Computed values

| Formula | Space group | System | Theory | Result |
|---|---|---|---|---|
| HfZr2TaSe8 | P2/m | -1.2% uniaxial strain along [001] | PBE+D3(BJ) | longest center-to-vertex distance in the Se coordination polyhedron 2.676 Å; average Poisson strain 0.100 % |
| Ge1 Sb1 Se1 | #52 | +1.5% equibiaxial strain in (001) | PBE+D3(BJ) | longest center-to-vertex distance in the Se coordination polyhedron 2.414 Å; strain perpendicular to the (001) plane -1.901 % |